DFT results

DFT (r2SCAN) gives VTaP2 (vanadium tantalum phosphide) (P-3m1) a mass per unit volume of 8.376 g cm⁻³, a mean nearest-neighbour distance of 2.432 Å, an a-axis lattice constant of 3.244 Å, a c-axis lattice parameter of 6.392 Å and a mean distance d_avg of the 6 nearest atoms from the Ta site of 2.525 Å. hybrid DFT (HSE06) predicts that Zr2InAl (P4/mmm) has a cell volume per atom of 20.5 Å^3/atom. DFT (PBEsol) predicts that LiSc2AuO2Te2 (P-4m2) has a mean density of states in a window of roughly ±0.2 eV centred on EF of 0.108 states/eV per atom, a Hill-averaged shear modulus GH of 32.35 GPa, a Young's modulus (Voigt–Reuss–Hill average) of 85.65 GPa, a C11 of 144.1 GPa, a C12 of 61.95 GPa and a C13 of 49.63 GPa. hybrid DFT (HSE06) gives Sr2IrPdN2 (Pmmm) a calculated Eg of 0.00 eV. DFT (PBEsol) gives MgZnSe2 (magnesium zinc selenide) (P-4m2) ((001)-plane biaxial strain: +2.25%) a calculated min. direct gap of 1.591 eV. DFT (LDA) gives Na2ZnSiS2Se2 (Fmm2) (+2.4% biaxial strain in the (010) plane) a strain energy per atom of 8.115 meV/atom and a mean biaxial stress (tension positive) of 2.265 GPa. DFT (r2SCAN) predicts that B2PBi (R3m) (remark: without LO-TO splitting) has a highest optical phonon frequency at Γ of 762 cm^-1. DFT (r2SCAN) gives La3Y3InGa2Ge3 (C2) ((001)-plane biaxial strain: -3%) a cell volume per atom of 25.1 Å^3/atom.